Simulation summary

compound	space group	case	functional	theoretical energy band gap [eV]	lab value
wurtzite SnC	-	-	HSE06+SOC	1.81	-
CuPt-ordered InGaSb₂	R3m	ε_[0001] = +2%, uniaxial	PBE+D3(BJ)	0.00	unstrained Ga0.5In0.5Sb (alloy, F-43m): band gap = 0.34 eV
MnSb₂F₁₂	-	2D form, +1.5% in-plane uniaxial strain perpendicular to the shortest lattice vector, other dimensions fixed	HSE03	4.42	-
Ge₂SnTiO₆	R3m	-	HSEsol	2.49	-